Task: estimate the ΔSCF r²SCAN result for the OV⁰ defect with three cap-site Ge atoms in cubic SiC strained by (+0.3%, +0.3%, −2%).
Answer: 0–0 transition energy 1.058 eV